Computed values

Calculations on one titanium atom on an unsupported 1H-phase MoSe2 monolayer with one selenium vacancy on the upper side with rev-vdW-DF2 on r2SCAN+rVV10 geometries (remark: the same calculation in r2SCAN+rVV10 missed its lab check) yield a binding energy (at its deepest site, against the free atom, positive if bound) of 5.58 eV, an energy relative to the free atom (at the transition state for passing through) of -2.05 eV, an energy relative to an adatom on the pristine sheet (at its deepest site) of -3.41 eV and an energy relative to an adatom on the pristine sheet (at the transition state for passing through) of 0.12 eV.
With r2SCAN-D4//ωB97X-D3(BJ), we obtain for the gas-phase dissociation AsPhCl2 → AsCl2 + Ph (remark: not checked against measurements) a bond dissociation energy at 0 K of 2.85 eV.
Calculations on an O atom (bonded to 1 Ga and 3 Zn; 3.65 Å from the defect) at interstitial H (charge -1; as a hydroxyl; nearest metals Ga at 2.6 Å, Zn at 2.6 Å, Zn at 2.7 Å, In at 3.0 Å and Ga at 3.2 Å) in amorphous InGaZnO4 with DFT-r2SCAN (remark: such values missed their lab check; a learned potential made the glass; it may ionize in a larger cell; metals trap two of the electrons, and in HSE06 such forms are almost never as stable as charge +1; includes a lasting rearrangement of the glass) yield a quadrupole coupling C_Q of ¹⁷O of 2.85 MHz and a field-gradient asymmetry η of 0.60.
Calculations on near-interfacial V_O defect with one H atom added, a-Al2O3 on a-InGaZn4O7 (2.2 Å deep in a-InGaZn4O7, measured from interface 1) with DFT-HSE06 (remark: one site in one model; the passivant doesn't stay bonded at the defect; this method missed its lab check) yield an isotropic Zn-67 hyperfine coupling of the atom with the most spin (charge state +2) of 144.0 MHz.
Calculations on Si (silicon) (Fd-3m, No. 227) (uniaxial tension along [111] superimposed on a constant hydrostatic pressure of 4 GPa, other stress components relaxed, stress and strain relative to the hydrostatic state) with DFT-r2SCAN yield a volume change (at 1% tensile strain) of 0.6 %, a volume change (at 2.5% tensile strain) of 1.5 %, a volume change (at 5% tensile strain) of 3.1 %, a volume change (at 7.5% tensile strain) of 4.8 %, a volume change (at 10% tensile strain) of 6.6 % and a volume change (at 12.5% tensile strain) of 8.4 %.
With DFT-PBEsol, we obtain for C on the O site of o-Hf0.5Zr0.5O2 sandwiched between TiN(111) electrodes having 5.6 more O per nm² (1.4 Å from the outermost atomic plane of the electrode at interface 2, coordinated by 3 Ti and 1 Zr, 6.3×10¹³ cm⁻²) (remark: one site in one model; the oxide holds a little charge at the Fermi level; only its sign was checked against measurements) a shift of the electron barrier (positive if the effective work function rises) of 0.10 eV.
With BEEF-vdW on rev-vdW-DF2 geometries, we obtain for an ordered monolayer of the carboxylic acid C11H5F17O2 (R-COOH → RCOO* + ½ H2, R = 1H,1H,2H,2H-perfluorodecyl) on bare Cu(100) substrate (2.25 molecules per square nanometre, with 1 in the computational cell) (remark: not checked against measurements) a reaction energy per molecule (from the uncoated surface and the gas, negative if favourable) of -1.32 eV and a work function of the uncoated surface of 4.73 eV.
Calculations on the reaction Si3H8* + Br* → SiH3SiH2SiH2* + HBr* on Si-terminated TaSi2(10-12) with RPBE//rev-vdW-DF2 yield an activation barrier from the separately adsorbed reactants of 1.48 eV.
With optB88-vdW//rev-vdW-DF2, we obtain for the dissociation AlF* → Al* + F* on Al/Co-terminated CoAl(110) (remark: this method puts whole depositions too far uphill) a reaction energy (each species adsorbed separately) of 1.34 eV.
With PBEsol on rescaled r2SCAN geometries, we obtain for a free-standing 0.57 nm thick (110) film of CuAl2 (I4/mcm) (5 atomic layers, both faces Al-terminated and cut 1.35 Å above the next Al layer, with 4.9 Cl atoms/nm² adsorbed in an ordered layer on the top face) (remark: not checked against measurements) an adsorption energy per Cl atom (against ½ Cl2, negative if bound, without zero-point energy) of -2.45 eV.
With r2SCAN+rVV10, we obtain for the reaction Si-N + NH3 → Si-NH2 + H-N of one molecule with one Si-N bond in Si4O5N2 in non-crystalline form (at one 1.81 Å bond picked for a low transition state, with the attacked Si bonded to 2 O and 2 N, and the leaving N to 3 Si at angles of 86° and 150° to the bond, before the molecule comes) (remark: a learned potential made the glass) a Bader charge of the attacked Si of 3.18 e and a Bader charge of the leaving N of -2.30 e.
Calculations on the gas-phase abstraction Al(CH3)3 + H → Al(CH2)(CH3)2 + H2 with transition-state theory with Eckart tunneling on PBE0-D3(BJ)//ωB97X-D3(BJ) yield a log10 of the rate constant in cm³ molecule⁻¹ s⁻¹ (100 °C, high-pressure limit) of -12.3, a log10 of the rate constant in cm³ molecule⁻¹ s⁻¹ (200 °C, high-pressure limit) of -11.8, a log10 of the rate constant in cm³ molecule⁻¹ s⁻¹ (300 °C, high-pressure limit) of -11.5 and a log10 of the rate constant in cm³ molecule⁻¹ s⁻¹ (400 °C, high-pressure limit) of -11.2.
With rev-vdW-DF2 on r2SCAN+rVV10 geometries, we obtain for one H2O molecule in Ta2O5 in non-crystalline form (bottleneck of one cell, d(center–nearest atom) = 1.58 Å in the unperturbed host, guest–host d_min = 1.45 Å for H···O) (remark: not checked against measurements; a learned potential made the glass; bonds of the glass change; for the intact gas, which may also react with the glass; the gas reacts beyond the saddle; one of the path's saddles is unconfirmed, so the barrier may be too low; a lower path may be missing) a barrier to permeation (highest point of the easiest path through the glass, relative to the free gas) of 1.63 eV and a barrier to diffusion (highest point of the easiest path through the glass, relative to the lowest site) of 2.27 eV.
With PBEsol on r2SCAN+rVV10 geometries, we obtain for a free-standing (100) film of 8 cation layers cut from tetragonal (P42/nmc) HfO2 (indexed on a 3.6 × 3.6 × 5.2 Å cell, bare) (remark: not checked against measurements; the film left that phase as it relaxed, and what it became depends on the search) an excess energy per surface area (mean of both faces, relative to the crystal) of 1.230 J/m², an energy relative to the bulk monoclinic (P21/c) phase of 487.6 meV per cation and a magnitude of the difference between its faces' vacuum levels of 0.00 eV.
Calculations on an isolated pair of neutral Mo and Tc atoms (lowest electronic state found, head-on collision, by centre-of-mass energy) with scalar-relativistic r2SCAN (remark: not checked against measurements; r2SCAN's free Tc atom has a configuration that isn't the lowest in CCSD(T)) yield a distance of closest approach (at 1 eV) of 1.637 Å, a distance of closest approach (at 3 eV) of 1.583 Å, a distance of closest approach (at 10 eV) of 1.474 Å, a distance of closest approach (at 30 eV) of 1.319 Å, a distance of closest approach (at 100 eV) of 1.107 Å and a distance of closest approach (at 300 eV) of 0.902 Å.
Calculations on the Li-Mg-In compound Li2MgIn (Fm-3m, No. 225) (r2SCAN-optimized geometry) with LAK yield a product ρλ of resistivity and mean free path (constant mean free path) of 11.6 ×10⁻¹⁶ Ω m².
Calculations on a defect pair of a substitutional germanium impurity at the silicon site and an oxygen-site vacancy in α-quartz silicon dioxide (charge +2, atom: Ge with 3 O at 1.67 to 1.69 Å, part of the defect) with HSE06 ΔSCF on r2SCAN geometries (remark: such values missed their lab check; an unsure alignment) yield a core-level Ge 2p binding-energy shift (relative to Ge on Si's site at charge 0) of 3.13 eV.
Calculations on the gas-phase dissociative electron attachment e⁻ + Ti(SH)4 → Ti(SH)3⁻ + SH with ωB97M-V//ωB97X-D3(BJ) (remark: not checked against measurements; unsure, as CCSD(T) disagrees) yield a thermochemical threshold energy at 0 K of 0.87 eV.
With ωB97M-V//ωB97X-D3(BJ), we obtain for the gas-phase dissociation CoCp(CO)(NH3)⁻ (in loosely held pieces) → CoCp(CO)⁻ + NH3 (remark: not checked against measurements; spin-contaminated) a dissociation energy at 0 K of 0.25 eV.
With r2SCAN with semicore states, we obtain for an O atom (bonded to 1 In, 2 Ga and 1 Zn at 1.89 to 2.48 Å) in a-InGaZnO (In:Ga:Zn = 2:1:2) (quenched sample no. 4, free of defects) (remark: such values missed their lab check; a learned potential made the glass; the sign means little, as η is near 1) a quadrupole coupling C_Q of ¹⁷O of -1.60 MHz.
Calculations on the reaction Ir(CH2CHCH2)2* → Ir(CH2CHCH2)(CH2CHCH)* + H* on Si-terminated IrSi(011) (axes b < a < c) with rev-vdW-DF2 (remark: this method puts whole depositions too far uphill) yield a reaction energy (each species adsorbed separately) of -0.05 eV.
With r2SCAN+rVV10, we obtain for a full inhibitor layer of butylphosphonic acid (bound by BuPO3H2 + OH* → PC4H10O3* + H2O) on monoclinic ZrO2(-111), hydroxylated (4.5 bridging OH per nm²) (1.33 nm² slab cell, inhibitor loading 4.5 molecules/nm²) (remark: some protons have moved) a mean length of the O-Zr bonds to the surface of 2.25 Å, a mean length of the P-Zr bonds to the surface of 2.89 Å, a mean Bader charge of a molecule's largest adsorbed fragment of -0.86 e and a change in the cell's dipole moment from the uninhibited surface (positive if its positive end points outward) of 0.51 e Å.
With r2SCAN+rVV10, we obtain for the reaction RuCpEt(CO)2 → C9H9O2Ru* + H* (by C-H scission; RuCpEt(CO)2 = dicarbonyl(cyclopentadienyl)(ethyl)ruthenium) at a full inhibitor layer of butanethiol (bound by BuSH → C4H9S* + ½ H2; 5.7 per nm²), less one molecule per cell, on bare Ru(0001) (1.57 nm² cell) (remark: not checked against measurements) a reaction energy (from the separated reactants to the adsorbed products) of 0.01 eV.
With ωB97M-V/SMD//B3LYP-D4 with no outer waters, we obtain for the aqueous conversion of [Zn(C6H4O2)(OH)(H2O)]⁻ (distorted tetrahedral, singlet, ligand bound by 2 phenolic O) to [Zn(C6H4O2)(OH)]⁻ (trigonal planar, singlet, ligand bound by 2 phenolic O) (balanced by liquid water; ligand, in any protonation state: catecholate) (remark: not checked against measurements) a standard Gibbs energy change at 25 °C of 12.4 kJ/mol.